## cubic Pt (#225), close-packed step with a triangular microfacet (type B) between (111) terraces, vicinal model: unreconstructed (553), single-height steps, terrace width = 10.4 Å
PBEsol results
remark: such dipoles came out smaller than the few measured ones
step dipole moment per period (positive if it lowers the work function): 0.181 D

## Ni (Fm-3m), step along [011] on the (100) surface, unreconstructed, one layer high, from the vicinal (11 -1 1) surface with terraces 13.5 Å wide
PBEsol results
remark: such dipoles came out smaller than the few measured ones
step dipole moment per period (positive if it lowers the work function): 0.076 D

## cubic Rh (#225), [1-10]-oriented step edge on the (110) face, vicinal model: unreconstructed (3 3 -1), single-height steps, terrace width = 5.7 Å
RPBE on rescaled PBEsol geometries results
remark: such dipoles came out smaller than the few measured ones
step dipole moment per period (positive if it lowers the work function): -0.069 D

## MoSi2, step along [1-10] on the (110) surface, C11b structure, unreconstructed, one layer high, from the vicinal (3 3 -2) surface with terraces 11.7 Å wide, lowest-energy edge termination in PBEsol at midway chemical potentials, whose least coordinated atom is Si with 5 neighbours, with 1 more Si atom per period than the crystal and its terraces would have
r2SCAN+rVV10 on rescaled PBEsol geometries results
remark: such dipoles came out smaller than the few measured ones
step dipole moment per period (positive if it lowers the work function): -0.188 D